Simulation summary

Compound & Symmetry & System & Functional & Remark & Result \\
\hline
Al$_{11}$MnLa & No. 2 & $\mathrm{Ni_{Al}}$ center (next to 10 Al), 1 in 22 & PBEsol & - & density of states N(E) averaged over approximately E$_{F}$ ± 0.4 eV 0.454 states/eV per atom \\
TiHf$_{3}$O$_{8}$ & No. 215 & $\mathrm{P_{O}}$ center (3-fold site), 1 in 16 & WC & - & total magnetic moment per cell 1 μ_B; maximum spin magnetic moment on a single atom 0.442 μ_B \\
FeNi & No. 194 & $\mathrm{Pt_{Ni}}$ center, 1 in 18 & r²SCAN & doubtful & total magnetic moment per cell 63.2 μ_B \\
LaSO & Cmce & - & r²SCAN & - & heat of formation -3.0 eV per atom \\
Cs5AgO2Te & P4/mmm & - & PBE0 & - & calculated bandgap energy 2.9 eV \\
V$_{5}$S$_{8}$ (pentavanadium octasulfide) & No. 12 & $\mathrm{Sb_{V}}$ center (site 1 of 3), 1 in 10 & r²SCAN & - & density of states N(E) averaged over approximately E$_{F}$ ± 0.4 eV 0.446 states/eV per atom; spin polarization near E$_{F}$ 22.47 %; total magnetic moment per cell 8.011 μ_B; maximum spin magnetic moment on a single atom 1.836 μ_B \\
CrGe$_{2}$F$_{6}$ & No. 2 & - & HISS & doubtful & hole effective mass (harmonic mean over directions) 3.977 m_e \\
ZnLi$_{2}$SiS$_{2}$Te$_{2}$ & No. 5 & - & WC & doubtful & m$_{e}$* 0.32 m_e \\
NiPdPtFe(11$\bar{2}$0) slab & No. 160 & 8.0 Å film & HSE06 & - & calculated bandgap energy 0.0 eV \\
MoTiGe$_{4}$(110) slab & No. 22 & 8.5 Å film & r2SCAN+SOC & - & valence band maximum below the vacuum level 4.3 eV \\
Pb3Sn3S2Se4 & P-3m1 & (10-10) surface, 10.9 Å film & optB86b-vdW & - & EA 4.3 eV \\
Al$_{3}$PAs$_{2}$ & No. 5 & neutral $\mathrm{Vac_{P}}$ center, 48-atom cell & r2SCAN+rVV10 & - & calculated largest E$_{g}$ near the Fermi energy 0.608 eV; calculated HOMO-LUMO gap 0.409 eV \\
Cu$_{2}$GeTe$_{3}$ (copper germanium telluride) & No. 44 & - & r2SCAN-L & - & density of states N(E) averaged over approximately E$_{F}$ ± 0.4 eV 0.229 states/eV per atom \\
FePd2O6 & P-31m & sheet, 1 layer & rVV10 & doubtful & E$_{vac}$ − E$_{F}$ 7.1 eV \\
Ga$_{6}$Cu$_{3}$La$_{2}$(10$\bar{1}$0) slab & No. 189 & 6.6 Å film & r²SCAN & - & E$_{vac}$ − E$_{F}$ 3.2 eV \\
Cu$_{8}$Sb(100) slab & No. 139 & 7.8 Å film & PBEsol & - & surface energy 1.5 J/m^2 \\